At the r2SCAN molecular dynamics level, the recoil ejection of HfF from the surface of rearranged form of bare monoclinic HfO2(001), then modified (O replaced by 2 F: 2.8 per nm²) (kick along the outward normal to the group HfF as a whole with ligands that it shared with its neighbours, which has 4 Hf-O, 1 Hf-F and 1 F-Hf bonds to the surface and whose Hf lies 1.21 Å below the highest atom, 1.06 nm² cell at 0 K, one trajectory after a recoil of 21.16 eV, the departing fragment being the kicked atoms with any ligands that hung on them, less any that have broken away) shows a rise of the leaving fragment at t = 13.07 fs of 0.58 angstrom, a rise of the leaving fragment at t = 23.72 fs of 1.02 angstrom, a rise of the leaving fragment at t = 37.65 fs of 1.55 angstrom, a rise of the leaving fragment at t = 52.64 fs of 2.05 angstrom, a rise of the leaving fragment at t = 69.54 fs of 2.54 angstrom and a rise of the leaving fragment at t = 90.71 fs of 3.04 angstrom.
According to r2SCAN molecular dynamics, the recoil ejection of GaCl from the surface of HCl-modified a-InGaZnO4 (7.7 HCl per nm² added to the bare surface) (kick along the outward normal to the group GaCl as a whole with ligands that it shared with its neighbours, which has 3 Ga-O, 1 Ga-Cl and 1 Cl-Zn bonds to the surface and whose Ga lies 4.11 Å below the highest atom, 1.16 nm² cell at 0 K, one trajectory after a recoil of 12.54 eV, the departing fragment being the kicked atoms with any ligands that hung on them, less any that have broken away) (remark: may be off, as the trajectory didn't conserve energy well; a learned potential made the glass) has a rise of the leaving fragment at t = 11.8 fs of 0.55 angstrom, a rise of the leaving fragment at t = 23.8 fs of 1.05 angstrom, a rise of the leaving fragment at t = 37.3 fs of 1.55 angstrom, a rise of the leaving fragment at t = 50.8 fs of 2.00 angstrom, a rise of the leaving fragment at t = 68.8 fs of 2.53 angstrom and a rise of the leaving fragment at t = 87.68 fs of 3.02 angstrom.
According to r2SCAN molecular dynamics, the recoil ejection of WO2 from the surface of O-modified W(110) (4.7 O nm⁻² added to the bare surface) (kick along the outward normal to the group WO2 as a whole with ligands that it shared with its neighbours, which has 10 W-W and 4 O-W bonds to the surface and whose W lies 1.15 Å below the highest atom, 0.85 nm² cell at 0 K, one trajectory after a recoil of 14.04 eV, the departing fragment being the kicked atoms with any ligands that hung on them, less any that have broken away) has a rise of the leaving fragment at t = 15.47 fs of 0.53 angstrom, a rise of the leaving fragment at t = 34.3 fs of 1.07 angstrom, a rise of the leaving fragment at t = 54.7 fs of 1.57 angstrom, a rise of the leaving fragment at t = 75.7 fs of 2.05 angstrom, a rise of the leaving fragment at t = 99.7 fs of 2.53 angstrom and a rise of the leaving fragment at t = 137.82 fs of 3.01 angstrom.